Simulation summary

RPBE run on spinel cadmium selenochromite (#227) (remark: of the electrons alone, at long wavelengths) finished: refractive index = 3.49, birefringence = 0.000 [observed: refractive index = 3.02 (spinel, 298 K)]
PBE+U run on cubic zinc chromite (#227) (remark: of the electrons alone, at long wavelengths) finished: refractive index = 2.27, birefringence = 0.000